DFT results

YAlO3 (space group R32, #155) | MACE-MPA-0 (machine-learned potential) (remark: without LO-TO splitting) | highest Γ-point phonon frequency: 676 1/cm